Simulation summary

PBEsol ΔSCF on r2SCAN+rVV10 geometries gives a surface Ti atom (bonded to 5 O, and to O of the adsorbate; 1.5 Å below the adsorbate-free surface's top heavy atom) beside the adsorbed product of the step O-TiBr3* + H2O → O-TiBr2(OH)* + HBr (earlier: TiBr4 binds at O-H and loses Br as HBr) on anatase TiO₂(001) hydroxylated to 4.7 terminal OH groups/nm² (adsorbate coverage of 0.78 per nm²) (remark: its lab check passed, but had no case like this; the real surface's full reconstruction is left out; its calibration, in a metal, may not carry over; the product may have lower forms; less sure, as electrons probably drifted into a level that the hole pulls down; less sure for a transition metal in a compound) a BE(Ti 2p3/2) relative to E_vac of the surface prior to adsorption (single-line experimental calibration) of 463.09 eV.
r2SCAN predicts that Sn_Ti at the (011) twin boundary in C54 TiSi₂ (substituting on the most compressed Ti site, one solute atom per 1.13 nm², with a the shortest axis and c the longest) (remark: not checked against measurements) has a bulk-to-segregation-site energy difference for the solute, substitutional in bulk TiSi₂ as reference (negative = exothermic segregation) of 0.40 eV.
r2SCAN+rVV10 predicts that a Cl atom (bonded to Si of the surface; one of 2 alike) of reacted NbCl5 (split into Cl3Nb (on Co and Si) and 2 × Cl (on Si)) on pristine CoSi₂(111) terminated by a complete Si–Co–Si triple layer (adsorbate coverage of 0.91 per nm²) (remark: other products may be lower) has an adsorbate–surface Cl–Si bond length of 2.07 Å and a height above the topmost non-hydrogen atom of the adsorbate-free surface of 2.0 Å.
RPBE//r2SCAN+rVV10 predicts that the etch step *OH + *OH → *O + H2O(g) (H2O forming from OH and a neighbouring OH; once the site has reacted with 2 HF) on bare monoclinic WO3(001) (1.08 nm² cell) (remark: not checked against measurements; the initial surface may have a lower form) has an activation energy Ea of 0.79 eV and an activation energy of the reverse reaction, measured from the adsorbed products of 1.17 eV.